DFT results

When Zn-doped Σ5 (001) twist grain boundary in bcc Mo (substituting on the most open Mo site, one solute atom per 0.99 nm²) is calculated with r2SCAN (remark: this method missed its lab check), the segregation energy relative to a substitutional site in bulk Mo (negative = favorable segregation) is -0.31 eV.